DFT results

Crystal; Symmetry; System; Functional; Remark; Result
amorphous In-Ga-Zn oxide (In:Ga:Zn = 3:1:2); -; 24 Zn atoms, defect-free, quenched sample 5; r²SCAN; "not checked against measurements; a learned potential made the glass"; "standard deviation of per-atom Zn 1s binding-energy shifts in the initial-state approximation 0.26 eV; minimum minus mean Zn 1s binding energy in the initial-state approximation -0.69 eV; most positive initial-state Zn 1s chemical shift from the average binding energy of these zinc atoms 0.63 eV"
MnP-type PdSi; Pnma; r2SCAN structure, axes b < a < c; GGA-PBEsol; -; areal ballistic conductance for transport normal to the (111) plane 0.549 ×10¹⁵ S/m²
freestanding HfO₂ membrane with (001) faces and 6 cation layers, derived from the polar oIII polymorph (Pca2_1); -; polar axis c, 1×2 cell, with 2 × (OH⁻ added on the positive face and H⁺ added on the negative face), doped with 1 La for Hf and 1 F for O per 52 Å² cell, dopants in the outermost cation layer at the polarization's positive face; r2SCAN+rVV10; not checked against measurements; solution energy (taking up hexagonal La2O3 and HF and giving off monoclinic HfO2 and H2O) -2.478 eV per La
Al(N(CH₃)₂)I2* → Al(N(CH₃)₂)I* + I* on the Al-terminated γ-TiAl(110) surface; -; -; harmonic transition-state theory on RPBE//rev-vdW-DF2; -; "log10 of the forward rate coefficient in s⁻¹ at 200 °C 12.2; log10 of the forward rate coefficient in s⁻¹ at 300 °C 12.2; log10 of the forward rate coefficient in s⁻¹ at 400 °C 12.2; log10 of the site-normalized backward rate constant in s⁻¹ at unit coverages, 300 °C 10.4; log10 of the reaction probability per incident gas molecule at 300 °C 0.0"